DFT results

Compound, Symmetry, System, Theory, Remark, Result
monoclinic Ca2Zn3Al, "Cm, No. 8", -, r2SCAN, -, density of states within about 0.4 eV of the Fermi level 0.442 states/eV per atom
TiVN, P3m1, -, EV93, -, calculated band gap 0.00 eV
TiTaSi, -, "(100)-cut slab, ~11 Å thick, indexed on the ordered crystal's axes, outermost Ti replaced by Hf", PBEsol, -, density of states within about 0.2 eV of the Fermi level 0.785 states/eV per atom
monoclinic Li4NbFe3O12, "P2, No. 3", "neutral Fe vacancy defect (Vac_Fe) (site 3 of 3), 40-atom host supercell", PBEsol+DMFT, not the ground state, largest lasting moment of a d shell in the paramagnet 2.772 μB; largest instantaneous moment of a d shell 3.057 μB
tetragonal HfZrSn2S8, "I-4m2, No. 119", "neutral Hf on the Sn site (Hf_Sn) (site 1 of 2), 24-atom host supercell", HSE06, -, calculated widest gap near the Fermi level 2.336 eV; calculated gap between filled and empty levels 2.336 eV
monoclinic CaSc2Zn9, "C2/m, No. 12", -, PBEsol, without LO-TO splitting, highest zone-center phonon frequency 254 cm⁻¹
monoclinic Cd4ZnS3Se2, "Cm, No. 8", -, DD-RSH-CAM, -, calculated widest gap near the Fermi level 2.261 eV; calculated gap between filled and empty levels 2.261 eV
hexagonal NaBeP, "P63/mmc, No. 194", "(11-20)-oriented surface, film thickness 5.5 Å", PBEsol, -, calculated smallest direct gap 1.632 eV